- amorphous InGaZnO4 surface at a coverage of 6.9 OH per nm², Cl atom (bonded to In of the surface; accepting an H bond from O) of reacted SiMe3Cl (split into C3H9Si (on O) and Cl (on In)), coverage 0.86 per nm²: HSE06 ΔSCF on r2SCAN+rVV10 geometries (remark: its lab check passed, but had no case like this; one small patch, and a learned potential made the glass; the surface is metastable, as it has a lower form; other products may be lower) Cl 2p3/2 binding energy (referenced to the vacuum level of the adsorbate-free surface, calibrated to one measured line) 203.61 eV
- α-quartz SiO2(0001) with 9.7 geminal silanols per nm², C atom (bonded to 3 H and In; one of 3 alike) of intact adsorbed InMe3, coverage 0.70 per nm²: PBEsol ΔSCF on r2SCAN+rVV10 geometries (remark: its lab check passed, but had no case like this) C 1s binding energy (referenced to the vacuum level of the adsorbate-free surface, calibrated to one measured line) 288.70 eV